Computed values

## InP [P63mc], wurtzite structure, in tension along [2-1-10], other stresses relaxed
DFT-r2SCAN results
lateral strain ε_lat parallel to [0001] at 28.1% axial extension: -7.3 %

## O2Sn [No. 136], cleavage on the (101) plane, structure type: rutile, bulk interlayer distance at the cut: 1.03 Å, termination: O on each side
DFT-r2SCAN results
remark: on a k-mesh that may miss the band edges
theoretical energy gap E_g with the separation across the cleavage plane rigidly increased by 1.4 Å: 0.55 eV
theoretical energy gap E_g with the separation across the cleavage plane rigidly increased by 1.9 Å: 0.49 eV
theoretical energy gap E_g with the separation across the cleavage plane rigidly increased by 2.6 Å: 0.52 eV
theoretical energy gap E_g with the separation across the cleavage plane rigidly increased by 3.6 Å: 0.58 eV

## GaInO4Zn [No. 160], As atom occupying an O lattice site, ordered cell, site: O (nearest neighbors 1 Ga, 3 Zn), charge state: -1, carrier scattering excluded, directional avg.
PBEsol (partly with r²SCAN force constants) + T-matrix and Boltzmann transport results
remark: the same calculation in r2SCAN missed its lab check on dopants that give free carriers; the defect's scattering is probably a little low; the change in the bonds probably reaches beyond the atoms calculated; the real, disordered material conducts heat much less well
defect concentration for a 10% reduction in lattice thermal conductivity at room temperature: 1.6e+19 cm⁻³
defect concentration for a 50% reduction in lattice thermal conductivity at room temperature: 4.3e+20 cm⁻³

## atomic N adsorbed on bare Si(111), with adatoms and rest atoms (2×2), coverage of 0.65 nm⁻²
rev-vdW-DF2//r²SCAN+rVV10 results
remark: the same calculation in r2SCAN+rVV10 missed its lab check
binding energy to the surface (negative if bound): -5.30 eV
E_ad referenced to 0.5 N2: -0.14 eV

## 4H-CSi, vanadium atom occupying a Si lattice site neighboring an As atom occupying a Si lattice site, Si_h–Si_k site pair, M(q = +2) = 0 μ_B, M(q = +1) = 1 μ_B
HISS results
remark: the pair isn't bound at some charges; such barriers missed their lab check, and real ones can be far lower
classical activation energy for hole capture at charge +1, from the CC diagram: 0.01 eV
non-radiative hole-capture barrier by Marcus theory, starting from charge state +1: 0.01 eV

## gaseous Sn(NHMe)4, name: tetrakis(methylamido)tin
G0W0@ωB97X-D3(BJ)//ωB97X-D3(BJ) results
negative of the energy of occupied level 1 relative to vacuum, counted from the highest, degenerate levels grouped: 8.5 eV

## HfB2 [P6/mmm], dissolved Rh, rich limits set by the pure elements or spontaneous vacancies, ignoring other compounds
optB86b-vdW on r²SCAN geometries results
remark: the same calculation in r2SCAN missed its lab check; may not be converged with the cell's size; this route is in doubt
equilibrium activation energy Q for diffusion via Hf vacancies in the Hf-rich limit, measured from its lowest-energy site: 11.08 eV
activation energy for Hf-vacancy-mediated diffusion at equilibrium under B-rich conditions, referenced to the most stable site: 6.10 eV

## elementary step CH3CH2I* → C2H5* + I* on Rh(111) precovered with 1.9 cyclopentadienyl groups per nm², 1.57 nm² of surface per periodic cell
RPBE//rev-vdW-DF2 results
remark: any barrier to entering the layer is left out
E_a,app (from the gas-phase reactant): 0.66 eV

## an adlayer of OH on Al/Cu-terminated θ-CuAl2(101), 1.41 nm² cell
r²SCAN+rVV10//rev-vdW-DF2 results
remark: not checked against measurements; the surface itself rearranges
average formation energy per adsorbate with respect to H2O and H2 gases, 8.5 adsorbates/nm²: -1.43 eV

## gas-phase reaction Sc(OAc)3 → Sc(OAc)2 + OAc
a collision-limit estimate on ωB97M-V//PBE0-D3(BJ) results
remark: not checked against measurements
log10 of an upper bound on the high-pressure rate constant in s⁻¹ at 200 °C: -42.0
log10 of an upper bound on the high-pressure rate constant in s⁻¹ at 300 °C: -31.2
log10 of an upper bound on the high-pressure rate constant in s⁻¹ at 400 °C: -23.6

## In2O3 in the amorphous state, In atom (bonded to 5 O at 2.09 to 2.28 Å), no defects, quench #7
LAK on r²SCAN geometries results
remark: such values missed their lab check, which had only other elements; a learned potential made the glass
¹¹⁵In quadrupolar coupling constant C_Q: 369 MHz

## Ga-Zn-O in the amorphous phase (Ga:Zn at. ratio 5:1), Zn atom (bonded to 4 O; to 5 O without the defect; 3.60 Å from the defect) at an O vacancy with one H 2.0 Å away (charge -1; as H on metal; the missing O was bonded to 3 Ga; the metals nearest to the vacant site are Ga at 1.2 Å, Ga at 1.5 Å, Ga at 2.9 Å, Ga at 3.3 Å and Ga at 3.5 Å)
DFT-r2SCAN results
remark: not checked against measurements; a learned potential made the glass; metals trap two of the electrons; includes a lasting rearrangement of the glass; without the cell's charged background, about 0.2 eV higher per unit of positive charge; with the core hole its sign may differ
initial-state ΔBE(Zn 1s) vs. the Zn mean in the defect-free film: 0.38 eV
initial-state chemical shift of the Zn 1s XPS binding energy from the same atom's defect-free value: 0.32 eV

## ferroelectric LiO3Ta [No. 161], Fe atom occupying a Ta lattice site
DD-RSH-CAM results
remark: less sure for a partly filled d or f shell; the carriers may be the host's own; a charge may not be stable; this method missed its lab check
trap level E_t − E_v (3+/1+): 1.91 eV
trap depth E_c − E_t (3+/1+): 4.63 eV

## amorphous 4:2:3 indium-gallium-zinc oxide, In atom (bonded to 5 O; to 6 O without the defect; 2.58 Å from the defect) at an O vacancy holding one H (charge -1; as H on metal; the missing O was bonded to 1 In, 1 Ga and 2 Zn; nearest metals Zn at 1.6 Å, Ga at 1.7 Å, Zn at 2.0 Å, In at 2.6 Å and Zn at 3.2 Å)
DFT-r2SCAN results
remark: such values missed their lab check, which had only other elements; a learned potential made the glass; it may ionize in a larger cell; metals trap two of the electrons, and in HSE06 such forms are almost never as stable as charge +1; the sign means little, as η is near 1
¹¹⁵In quadrupolar coupling constant C_Q: -206 MHz
electric-field-gradient (EFG) asymmetry η: 0.94

## OH-terminated anatase TiO2(001) (4.7 terminal OH nm⁻²), Ti atom (in C9H24N3Ti; bonded to 3 N, and to O of the surface) of the adsorbed product of the step O-H* + Ti(NEtMe)4 → O-Ti(NEtMe)3* + HNEtMe, surface coverage 0.78 nm⁻²
HSE06 ΔSCF on r²SCAN+rVV10 geometries results
remark: not checked against measurements; the real surface's full reconstruction is left out; the product may have lower forms; less sure for a transition metal in a compound
core-level Ti 2p3/2 binding-energy shift (relative to Ti bonded to 4 N in gaseous Ti(NEtMe)4): 0.41 eV

## unmodified HfO2(001) in the monoclinic phase, ordered monolayer of the phosphonic acid C7H9O3P (R-PO(OH)2 → RPO3H* + H*, R = benzyl, H* on a surface anion), grafting density 2.53 molecules/nm², 2 per simulation cell
rev-vdW-DF2 results
remark: not checked against measurements; the surface may rebuild to a lower form; protons moved, so the layer isn't quite the equation's product; includes a rearrangement of the surface
average reaction energy per adsorbate (uncoated surface and gas as reference, negative = favourable): -4.18 eV
grafting energy per unit area from the vapour onto the ungrafted surface (negative = favourable): -10.6 eV/nm²

## amorphous Ga-Zn oxide (Ga:Zn = 1:2), O atom (neighbours Ga at 1.81 Å (which has 4 O), Zn at 1.91 Å (3 O), Zn at 1.93 Å (4 O); 3.91 Å from the defect) at an O vacancy holding one H (charge 0; as H on metal; the missing O was bonded to 1 Ga and 3 Zn; nearest metals Ga at 2.0 Å, Zn at 2.0 Å, Zn at 2.3 Å, Zn at 2.4 Å and Ga at 3.6 Å)
HSE06 on r²SCAN geometries results
remark: a learned potential made the glass; this form is never the stable one in HSE06
N_s↑ − N_s↓ in the atom's PAW sphere: 0.004 electrons
atomic p spin population (PAW sphere): 0.033 electrons

## the aqueous cleavage of the Si-H bond of Si(OSiH3)2(SiH3)-H (a cluster model of silicon's native oxide) by F⁻ with NH4⁺, 3 further explicit waters, etchant at 1 mol/L, its parts already together, associative path
ωB97M-V/C-PCM//B3LYP-D4 results
remark: this method missed its lab check; the change with temperature is unreliable
per-bond log10 TST rate (rate in s⁻¹) for 1 M preassociated etchant at T = 80 °C: 1.6

## Ta [No. 229], He hopping between interstitial positions
DFT-r2SCAN results
remark: not checked against measurements
3D migration energy barrier E_m without zero-point correction: 0.10 eV
ZPE-corrected migration barrier for 3D diffusion: 0.09 eV

## a single Y adatom on Mo(110)
transition-state theory on PBEsol with r²SCAN+rVV10's prefactor results
remark: the same calculation in r2SCAN+rVV10 missed its lab check on barriers
hop frequency per pathway in the easiest direction at 25 °C: 7.4e+08 s⁻¹
hop frequency per pathway in the easiest direction at 100 °C: 3.4e+09 s⁻¹
hop frequency per pathway in the easiest direction at 250 °C: 1.9e+10 s⁻¹
hop frequency per pathway in the easiest direction at 400 °C: 5.1e+10 s⁻¹

## ScF3(100) at its fivefold site, reaction Sc* + 3 F* + N2H4(g) → Sc vacancy + ScF3(N2H4)(g) at a top Sc atom (originally bonded to 5 F), 1.62 nm² cell
HSE06-D3(BJ)//r²SCAN+rVV10 results
remark: not checked against measurements; includes a rearrangement of the surface; the vacancy's form may be peculiar to r2SCAN+rVV10
overall reaction energy, normalised to the number of atoms removed: 4.34 eV

## AlH(CH3)2(ads) → AlH(CH3)(ads) + CH3(ads) on RhAl(110) (Al/Rh termination, Al precoverage 15.8 nm⁻²), 1.01 nm² of surface per periodic cell
optB88-vdW//rev-vdW-DF2 results
remark: this method puts whole depositions too far uphill; the surface itself rearranges; an adsorbed state may be short-lived
ΔE_rxn (species adsorbed separately): -0.20 eV

## H at an interstitial site in amorphous Ga-Zn oxide (Ga:Zn = 2:1 at. ratio), number of atoms: 168, sample index: 8
r²SCAN + transition-state theory results
remark: a learned potential made the glass; the activation energy is too high, to judge by measurements
log10 of the effective defect diffusivity in cm²/s at 100 °C, Fermi level at the conduction band minimum, including trapping at charge -1: -17.4
log10 of the effective defect diffusivity in cm²/s at 200 °C, Fermi level at the conduction band minimum, including trapping at charge -1: -14.0
log10 of the effective defect diffusivity in cm²/s at 300 °C, Fermi level at the conduction band minimum, including trapping at charge -1: -11.8
log10 of the effective defect diffusivity in cm²/s at 400 °C, Fermi level at the conduction band minimum, including trapping at charge -1: -10.3

## Ge-terminated Si(001)-(2×1), clean apart from the reaction site, with Ge as the top atomic layer, reaction SiHCl2* → SiCl2* + H* (decomposition of an adsorbed fragment; the group's H moves to a surface Ge atom that is two bonds from its site) at the two atoms of one dimer (Ge-SiHCl2 and Ge-H), cell cross-section 2.36 nm² parallel to the surface
r²SCAN+rVV10 results
remark: this method missed its lab check on barriers; a bare dimer is flat rather than buckled in some state; a lower path may exist; a spin crossing wasn't calculated; its electronic state is in doubt; the reference surface relaxed to a lower form
forward reaction barrier, E_a,fwd: 1.24 eV
reverse barrier height E_b,rev: 0.46 eV